Sr3Ag11 (Immm)
functional: DFT (r2SCAN)
volume: 22.7 Å³/atom

hexagonal dysprosium indate
functional: r2SCAN+rVV10
lowest optical vibration: 63 cm⁻¹
highest vibration at Γ, with the longitudinal shift: 653 cm⁻¹
total width of the hyperbolic ranges: 262 cm⁻¹
lowest polar vibration: 122 cm⁻¹

Mg2HgZnSe4 (I-42m)
functional: r2SCAN+rVV10
formation energy: -0.98 eV/atom

TbNi(SO4)(OH)3 (Pnma, orthorhombic)
functional: r2SCAN+DMFT at 600 K with no U on the anions
remark: 4f levels left out
photon energy at which an insulator's absorption reaches 5 per μm by DMFT: 6.5 eV
solar absorptance of an insulator's 200 nm film by DMFT: 0.00 %
absorption coefficient at 633 nm by DMFT: 0.0 per μm
reflectance at 633 nm by DMFT: 7 %
gap of the paramagnet in DMFT's optics: 4.5 eV